Computed values

GGA-PBEsol gives a (101) film of PtTe (about 14 Å thick, with Se for the outermost Te) a work function of 5.15 eV.